Simulation summary

At the transition-state theory on optB88-vdW//r2SCAN+rVV10 level, the reaction [S]* + MoCl5 → Cl* + [S]MoCl4* at a full inhibitor layer of benzenethiol (bound by PhSH → C6H5* + S* + ½ H2; 2.0 per nm²) on bare W(110) (1.48 nm² cell, gas at 10 Pa) (remark: not checked against measurements; from a constrained structure, not a true saddle; the product can fall back, so it assumes a further step that takes 1 s; with estimated vibrations) shows a log10 of the net turnover frequency in s⁻¹ at 250 °C, neglecting competing reactions of 2.2, a log10 of the net turnover frequency in s⁻¹ at 400 °C, neglecting competing reactions of 0.0 and a log10 of the net turnover frequency in s⁻¹ at 550 °C, neglecting competing reactions of -2.7.
According to r2SCAN+rVV10, Si(OEt)4 adsorbed on hydroxylated monoclinic HfO2(-111), with 2.3 terminal OH, 2.3 bridging OH and 2.3 H2O per nm² (adsorbed without dissociation, 0.76/nm²) (remark: not checked against measurements) has a ΔE_ads (negative means binding) of -1.40 eV.
According to r2SCAN+rVV10, atomic Cl adsorbed on β-Si3N4(0001) with 6.0 F and 6.0 NH per nm² (surface concentration 0.67E14 cm-2) (remark: the gap nearly closes, so it's sensitive to the cell and method) has a d_min(H···Cl) for N-H···Cl hydrogen bonds donated by the surface of 2.32 Å.
At the DFT (PBEsol) level, polar orthorhombic (Pca21) HfO2 with Sr on 3.12% of the cation sites and compensating vacancies on 1.56% of the O sites ((111) film at -1% biaxial strain, one quasi-random Hf31SrO63 cell, single domain, axis 1 the long one and 3 along the polarization as counted from fluorite) (remark: not checked against measurements) shows a piezoelectric coefficient e33 of -1.49 C m⁻², a piezoelectric coefficient e31 of -1.27 C m⁻², a piezoelectric coefficient e32 of -1.52 C m⁻², a piezoelectric coefficient e15 of -0.18 C m⁻² and a piezoelectric coefficient e24 of 0.61 C m⁻².
According to harmonic transition-state theory on optB88-vdW//rev-vdW-DF2, the dissociation step *Al(CH3)2 → *Al(CH3) + *CH3 on the Al-terminated (001) facet of theta-phase CuAl2 (remark: the same calculation in rev-vdW-DF2 missed its lab check on barriers) has a log10 of the forward rate constant in s⁻¹ at 200 °C of 12.2, a log10 of the forward rate constant in s⁻¹ at 300 °C of 12.3, a log10 of the forward rate constant in s⁻¹ at 400 °C of 12.4 and a log10 of the reverse rate constant in s⁻¹ at 300 °C, per site at unit coverages of 9.1.
According to ωB97M-V/SMD//B3LYP-D4 with no outer waters, [VOF3(H2O)]⁻ dissolved in water (distorted trigonal bipyramidal, doublet) has an IAO-derived charge on the vanadium atom of 1.51 e, an average IAO charge per F ligand of -0.67 e, a q_IAO(O_oxo) of -0.67 e, an IAO charge on the water ligand of 0.16 e, an IAO charge on the most positive H of 0.436 e and a V spin population of 1.05.
At the CCSD(T)//ωB97X-D3(BJ) level, the gas-phase electron-impact dissociative ionization W(OH)3 + e⁻ → OH⁺ + W(OH)2 + 2e⁻ (remark: not checked against measurements; a ground state's spin is unsure) shows a thermochemical onset at 0 K of 17.12 eV.
According to r2SCAN meta-GGA, a Ga atom (neighbours O at 1.82, 1.84, 1.85 and 1.88 Å; nearest metal In at 3.05 Å; 4.75 Å from the defect) at an O vacancy (charge +1; the missing O was bonded to 2 In and 2 Ga; nearest metals Ga at 1.8 Å, In at 2.5 Å, Ga at 2.6 Å, In at 2.8 Å and Ga at 3.4 Å) in a-InGaO (In:Ga = 2:1) (remark: a learned potential made the glass; it may ionize in a larger cell; this form is never the stable one in HSE06) has a site-projected s spin magnetisation (PAW sphere) of 0.006 electrons, a p-projected spin density integrated over the atomic PAW sphere of 0.005 electrons and a d contribution to the atomic spin moment inside the PAW sphere of 0.000 electrons.